formula, symmetry, method, calculated band gap [eV], experiment
silver sulfide (Ag2S), "Fd-3m, no. 227", hybrid DFT (HSE06), 0.00, "Ag2S (α, monoclinic): band gap 1.0 eV (298 K, approximate value)"
Cd4BeS5, I-4, hybrid DFT (HSE06), 2.59, -